{"formula": "Au2 Ba2 Se1 Te2", "sg": "C2/m", "xc": "PBEsol", "formation energy from the elements [eV/atom]": -1.03}
{"formula": "Au2 Ba1 Li2 Mg6", "sg": "Amm2", "xc": "r²SCAN", "formation energy from the elements [eV/atom]": -0.31}
{"formula": "Ba2 Ca1 O6 Ta1", "sg": "C2/m", "xc": "BLYP", "remark": "doubtful: it includes the strain energy of another functional's geometry", "formation energy from the elements [eV/atom]": -3.09}
{"formula": "Lu3 O1 Rh1", "sg": "R-3c", "xc": "PBEsol", "formation energy from the elements [eV/atom]": -1.54}